At the DFT (LDA) level, Ca₂HgSi (Fm3̄m) shows a volume of 23.1 Å³/atom.
At the DFT-r2SCAN level, L10 TiGa (P4/mmm) shows a formation energy of -0.53 eV/atom.